Formula & Space group & Case & Method & Remark & Result \\
\hline
wurtzite OZn & P6$_3$mc, no. 186 & silver–sulfur defect pair (Ag$_\text{Zn}$–S$_\text{O}$), charge-state-specific ground-state geometry & DFT-r2SCAN & not checked against measurements & relaxation volume (charge 0) 17.2 Å³; slope of the formation energy with tensile biaxial strain in the (001) plane (charge 0) -241 meV/%; slope of the formation energy with tensile strain under uniaxial stress along [100] (charge 0) -63 meV/% \\
VC & Fm-3m & interstitial O, most stable site, O takes a site of C and pushes that atom out, O next to 6 V and 1 C, host C displaced off the lattice sites & DFT-r2SCAN & run without spin, though r2SCAN would give the crystal moments; rough, from a coarse k-mesh & relaxation volume 8.9 Å³ \\
rhombohedral LaAlO3 & R-3c & Mn on Al's site, in its lowest form at each charge & DD-r2SCAN & rough, as the host's stress is far from linear; not checked against measurements & relaxation volume (charge +1, Fermi level at the valence band top) 0.9 Å³; relaxation volume (charge +1, Fermi level at the conduction band bottom) -0.5 Å³ \\
monoclinic HfO$_2$ & P2$_1$/c, no. 14 & niobium–oxygen defect pair (Nb$_\text{Hf}$–O$_\text{i}$), charge-state-specific ground-state geometry & DFT-r2SCAN & not checked against measurements & relaxation volume (charge -2, Fermi level at the valence band top) 3.1 Å³; relaxation volume (charge -2, Fermi level at the conduction band bottom) 1.4 Å³ \\
wurtzite AlN & - & silicon–zirconium defect pair (Si$_\text{Al}$–Zr$_\text{Al}$), charge-state-specific ground-state geometry & DFT-r2SCAN & not checked against measurements & relaxation volume (charge 0) 7.3 Å³; slope of the formation energy with tensile biaxial strain in the (001) plane (charge 0) -222 meV/%; slope of the formation energy with tensile strain under uniaxial stress along [100] (charge 0, minimum over orientations) -104 meV/%; slope of the formation energy with tensile strain under uniaxial stress along [100] (charge 0, maximum over orientations) -59 meV/% \\
rutile SnO2 & P42/mnm & Re on Sn's site, in its lowest form at each charge & DFT-r2SCAN & not checked against measurements & relaxation volume (charge 0) -1.9 Å³ \\
alpha-Al2O3 & R-3c & S on O's site next to a vacancy of O, in the lowest form on its migration path & DFT-r2SCAN & a rival form or path lies close; not checked against measurements & relaxation volume (charge 0) 12.6 Å³ \\
cubic BAs & F-43m & Bi on B's site, in its lowest form at each charge & DD-r2SCAN & not checked against measurements & relaxation volume (charge +1, Fermi level at the valence band top) 29.2 Å³; relaxation volume (charge +1, Fermi level at the conduction band bottom) 28.1 Å³; slope of the formation energy with tensile biaxial strain in the (001) plane (charge +1, Fermi level at the valence band top) -406 meV/%; slope of the formation energy with tensile strain under uniaxial stress along [110] (charge +1, Fermi level at the valence band top) -200 meV/% \\
ordered Hf$_{0.5}$Zr$_{0.5}$O$_2$ & Pc, no. 7 & tungsten–vacancy defect pair (W$_\text{Hf}$–Va$_\text{O}$), ordered alloy, lowest-energy configuration for each charge state & DD-r2SCAN & the spin is unsure; not checked against measurements & relaxation volume (charge +2, Fermi level at the valence band top) -5.3 Å³; relaxation volume (charge +2, Fermi level at the conduction band bottom) -0.9 Å³; slope of the formation energy with tensile biaxial strain in the (001) plane (charge +2, Fermi level at the valence band top) 38 meV/%; slope of the formation energy with tensile strain under uniaxial stress along [100] (charge +2, Fermi level at the valence band top) -38 meV/% \\
zinc-blende Si$_{0.5}$Ge$_{0.5}$ & - & interstitial tungsten atom, chemically ordered alloy, most stable configuration on the diffusion path & DD-r2SCAN & not checked against measurements & relaxation volume (charge 0) 5.0 Å³ \\
O$_4$SiZr & I4$_1$/amd, no. 141 & fluorine–vacancy defect pair (F$_\text{O}$–Va$_\text{Si}$), charge-state-specific ground-state geometry & DFT-HSE06 & not checked against measurements & relaxation volume (charge -3, Fermi level at the valence band top) 10.4 Å³; relaxation volume (charge -3, Fermi level at the conduction band bottom) -2.8 Å³; slope of the formation energy with tensile biaxial strain in the (001) plane (charge -3, Fermi level at the valence band top) -122 meV/%; slope of the formation energy with tensile strain under uniaxial stress along [100] (charge -3, Fermi level at the valence band top, minimum over orientations) -71 meV/%; slope of the formation energy with tensile strain under uniaxial stress along [100] (charge -3, Fermi level at the valence band top, maximum over orientations) -45 meV/% \\
cubic O$_3$Y$_2$ & Ia-3, no. 206 & calcium–hafnium defect pair (Ca$_\text{Y}$–Hf$_\text{Y}$), charge-state-specific ground-state geometry & DD-r2SCAN & not checked against measurements & relaxation volume (charge 0) -6.1 Å³; slope of the formation energy with tensile biaxial strain in the (001) plane (charge 0, minimum over orientations) 54 meV/%; slope of the formation energy with tensile biaxial strain in the (001) plane (charge 0, maximum over orientations) 68 meV/%; slope of the formation energy with tensile strain under uniaxial stress along [110] (charge 0, minimum over orientations) 3 meV/%; slope of the formation energy with tensile strain under uniaxial stress along [110] (charge 0, maximum over orientations) 43 meV/% \\
MoN & Pnma, no. 62 & V_N–P complex, P coordinated by 6 Mo and 6 N & DFT-r2SCAN & rough, from a coarse k-mesh & relaxation volume 9.8 Å³ \\
zinc-blende AlAs & F-43m, no. 216 & silicon–silicon defect pair (Si$_\text{Al}$–Si$_\text{Al}$), charge-state-specific ground-state geometry & DFT-HSE06 & the pair may not be bound; not checked against measurements & relaxation volume (charge +2, Fermi level at the valence band top) -7.6 Å³; relaxation volume (charge +2, Fermi level at the conduction band bottom) -14.5 Å³; slope of the formation energy with tensile biaxial strain in the (001) plane (charge +2, Fermi level at the valence band top, minimum over orientations) 35 meV/%; slope of the formation energy with tensile biaxial strain in the (001) plane (charge +2, Fermi level at the valence band top, maximum over orientations) 42 meV/%; slope of the formation energy with tensile strain under uniaxial stress along [110] (charge +2, Fermi level at the valence band top, minimum over orientations) 17 meV/%; slope of the formation energy with tensile strain under uniaxial stress along [110] (charge +2, Fermi level at the valence band top, maximum over orientations) 22 meV/% \\
MoSi$_2$ & I4/mmm, no. 139 & vacant molybdenum site & DFT-r2SCAN & - & relaxation volume (300-site supercell) -3.2 Å³ \\
diamond-cubic Ge & Fd-3m & N on Ge's site next to Si on Ge's site, in its lowest form at each charge & DD-r2SCAN & - & relaxation volume (charge -1, Fermi level at the valence band top) -23.4 Å³; relaxation volume (charge -1, Fermi level at the conduction band bottom) -31.1 Å³; slope of the formation energy with tensile biaxial strain in the (001) plane (charge -1, Fermi level at the valence band top, minimum over orientations) 123 meV/%; slope of the formation energy with tensile biaxial strain in the (001) plane (charge -1, Fermi level at the valence band top, maximum over orientations) 149 meV/%; slope of the formation energy with tensile strain under uniaxial stress along [110] (charge -1, Fermi level at the valence band top, minimum over orientations) -11 meV/%; slope of the formation energy with tensile strain under uniaxial stress along [110] (charge -1, Fermi level at the valence band top, maximum over orientations) 139 meV/% \\